Computed values

According to TASK, Hg substituting for Ga (site 1 of 2) in In3Ga2Al3P8 in Cm (1 in 4) (remark: doubtful: the moment doesn't fit the electron count, so bands are partly filled on this k-mesh) has a total spin magnetic moment of the cell of 0.546 μ_B and a highest spin moment of any atom of 0.105 μ_B.
At the r2SCAN level, selenium on the niobium site in orthorhombic perovskite KNbO₃ (1 of 6 replaced) shows a total spin magnetic moment of the cell of 1 μ_B and a highest spin moment of any atom of 0.229 μ_B.
At the PBEsol level, a neutral vacancy on the oxygen sublattice (site 7 of 7) in Gd₂CuS₂Te₂O₁₄ in P1̄, no. 2 (42-atom supercell) shows a total spin magnetic moment of the cell of 30 μ_B and a highest spin moment of any atom of 6.878 μ_B.
At the r2SCAN level, a neutral vacancy on the sodium sublattice in RbNaO in P4/nmm, no. 129 (24-atom supercell) shows a total spin magnetic moment of the cell of 1 μ_B and a highest spin moment of any atom of 0.177 μ_B.
According to LDA, iodine on the selenium site in Mg₂CuGaSe₄ in I4̄2m, no. 121 (1 of 20 replaced) (remark: doubtful) has a total spin magnetic moment of the cell of 0.345 μ_B and a highest spin moment of any atom of 0.077 μ_B.
According to optB86b-vdW, silicon on the nitrogen site (site 1 of 7) in Ga₆AlN₇ in R3m, no. 160 (with 4.76% silicon) (remark: doubtful: the moment doesn't fit the electron count, so bands are partly filled on this k-mesh) has a total spin magnetic moment of the cell of 0.750 μ_B and a highest spin moment of any atom of 0.137 μ_B.
According to r²SCAN+D3(BJ), zinc on the copper site in CuAu-ordered CuAlSe₂ in P4̄m2, no. 115 (1 of 8 replaced) (remark: doubtful) has a total spin magnetic moment of the cell of 0.926 μ_B.
According to r²SCAN+D3(BJ), Cl substituting for O (1-fold site) in SeO2 in P212121 (1 in 16) has a total spin magnetic moment of the cell of 1 μ_B and a highest spin moment of any atom of 0.230 μ_B.
At the r2SCAN level, sodium on the cadmium site in CdIn₂O₄ in I4₁/amd, no. 141 (1 of 4 replaced) shows a total spin magnetic moment of the cell of 1 μ_B and a highest spin moment of any atom of 0.137 μ_B.
According to mTASK, a neutral vacancy on the gold sublattice in YAuO₂ in R3̄m, no. 166 (28-atom supercell) has a total spin magnetic moment of the cell of 1 μ_B and a highest spin moment of any atom of 0.121 μ_B.
According to MS1, bismuth on the beryllium site in orthorhombic BeSiN₂ in Pna2₁, no. 33 (1 of 8 replaced) has a total spin magnetic moment of the cell of 0.999 μ_B and a highest spin moment of any atom of 0.254 μ_B.
At the PBEsol level, iron on the boron site in w-BN in P6₃mc, no. 186 (1 of 36 replaced) shows a total spin magnetic moment of the cell of 5 μ_B and a highest spin moment of any atom of 3.285 μ_B.
At the PBEsol level, cadmium on the niobium site in m-LaNbO₄ (1 of 4 replaced) shows a total spin magnetic moment of the cell of 3 μ_B and a highest spin moment of any atom of 0.548 μ_B.
According to LDA, a neutral vacancy on the magnesium sublattice (4-fold site) in Mg₃BN₃ in P4/mmm, no. 123 (56-atom supercell) (remark: doubtful: the moment doesn't fit the electron count, so bands are partly filled on this k-mesh) has a total spin magnetic moment of the cell of 1.572 μ_B and a highest spin moment of any atom of 0.178 μ_B.
At the PBEsol level, silver on the ruthenium site in TbRuGa₃ in Pm3̄m, no. 221 (1 of 6 replaced) (remark: doubtful) shows a total spin magnetic moment of the cell of 35.06 μ_B.
At the PBEsol level, Se substituting for Br in NaCaClBr2 in Cmcm (1 in 12) shows a total spin magnetic moment of the cell of 1 μ_B and a highest spin moment of any atom of 0.607 μ_B.
At the HSE06 level, O substituting for F in NaRhF6 in Fm-3m (4.17% O) shows a total spin magnetic moment of the cell of 9 μ_B and a highest spin moment of any atom of 1.358 μ_B.
At the r²SCAN+rVV10 level, V substituting for Si in zinc-blende SiGe in F-43m (1 in 27) (remark: doubtful: the moment doesn't fit the electron count, so bands are partly filled on this k-mesh) shows a total spin magnetic moment of the cell of 1.75 μ_B and a highest spin moment of any atom of 1.792 μ_B.
According to MS0, V substituting for Cr in Sc2CrH6 in Fm-3m (1 in 4) has a total spin magnetic moment of the cell of 1 μ_B and a highest spin moment of any atom of 0.931 μ_B.
According to r2SCAN, a neutral vacancy on the potassium sublattice in RbKAuSb in Ama2, no. 40 (32-atom supercell) has a total spin magnetic moment of the cell of 0.995 μ_B and a highest spin moment of any atom of 0.082 μ_B.
At the r2SCAN level, Te substituting for Br in CsTlBr2 in R-3m (1 in 14) shows a total spin magnetic moment of the cell of 1 μ_B and a highest spin moment of any atom of 0.540 μ_B.
At the LDA level, bismuth on the selenium site (next to 1 Ca, 4 Mg and 1 Mn) in CaMg₂MnSe₄ in Fmmm, no. 69 (1 of 16 replaced) shows a total spin magnetic moment of the cell of 0.992 μ_B and a highest spin moment of any atom of 4.333 μ_B.
According to DD-RSH-CAM, carbon on the oxygen site (next to 4 La) in La₂Zr₂O₇ pyrochlore (1 of 28 replaced) has a total spin magnetic moment of the cell of 2 μ_B and a highest spin moment of any atom of 0.814 μ_B.
According to r2SCAN, In substituting for Mg (site 3 of 3) in Mg3Cd2Zn3S8 in Pm (1 in 6) (remark: doubtful: the moment doesn't fit the electron count, so bands are partly filled on this k-mesh) has a total spin magnetic moment of the cell of 0.705 μ_B and a highest spin moment of any atom of 0.167 μ_B.